First-principles data

Task: estimate the PBEsol on HSE06 geometries result for V(N)-S(N) in c-boron nitride (Q = +1, S = 1/2, point group ~Cs) (remark: a lower, rearranged state exists).
Answer: net spin on all the B atoms 0.80 electrons, net spin on all the N atoms 0.18 electrons and net spin on all the S atoms 0.02 electrons

Q: What does HSE give for F(O)-B(Mg) in B1 magnesia (Q = -1, S = 1/2, point group ~Cs)?
A: The net spin on all the B atoms is 0.64 electrons, the net spin on all the F atoms is 0.01 electrons, the net spin on all the Mg atoms is 0.12 electrons and the net spin on all the O atoms is 0.23 electrons.